formula  system  method  remark  result
gaseous BCl2(OPh)  name: dichloro(phenoxy)borane  G0W0@ωB97X-D3(BJ)//ωB97X-D3(BJ)  not checked against measurements  binding energy of occupied level 18 (counted from the highest, with levels of like energy grouped) 20.3 eV; binding energy of occupied level 19 (counted from the highest, with levels of like energy grouped) 20.6 eV; binding energy of occupied level 20 (counted from the highest, with levels of like energy grouped) 23.9 eV; binding energy of occupied level 21 (counted from the highest, with levels of like energy grouped) 25.5 eV; binding energy of occupied level 22 (counted from the highest, with levels of like energy grouped) 26.2 eV; binding energy of occupied level 23 (counted from the highest, with levels of like energy grouped) 26.8 eV
gaseous C5F12  name: perfluoropentane  G0W0@ωB97X-D3(BJ)//ωB97X-D3(BJ)  not checked against measurements  binding energy of occupied level 18 (counted from the highest, with levels of like energy grouped) 25.1 eV; binding energy of occupied level 19 (counted from the highest, with levels of like energy grouped) 26.6 eV; binding energy of occupied level 20 (counted from the highest, with levels of like energy grouped) 27.4 eV; binding energy of occupied level 21 (counted from the highest, with levels of like energy grouped) 39.3 eV; binding energy of occupied level 23 (counted from the highest, with levels of like energy grouped) 40.9 eV